Computed values

We ran DFT-r2SCAN on V₂UPbO₉ (space group P2₁/c) and found that its distance to the next valence band is 0.00 eV.

We ran r2SCAN+U shifted to the HSE06 gap on Mn₂Te₃O₈ (space group C2/c) and found that its refractive index at long wavelengths is 1.98, its electronic permittivity is 3.93, its refractive index at 589 nm is 2.04, its birefringence at long wavelengths is 0.115, its birefringence at 589 nm is 0.127 and its Abbe number is 24.

When Ni₆CoTa (space group P4/mmm) is calculated with DFT-r2SCAN, the electrons per atom (filled shells, Ta 5d) is 4.1, the band centre from the Fermi level (filled shells, Ta 5d) is -3.60 eV, the electrons per atom (filled shells, Co 3d) is 7.6, the band centre from the Fermi level (filled shells, Co 3d) is -2.98 eV, the electrons per atom (filled shells, Ni 3d) is 8.8 and the band centre from the Fermi level (filled shells, Ni 3d) is -2.10 eV.

We ran r2SCAN+rVV10 on NdSe2 (space group P21/c) (remark: 4f levels left out) and found that its energy above hull is 0.0 meV/atom and its density is 6.76 g/cm³.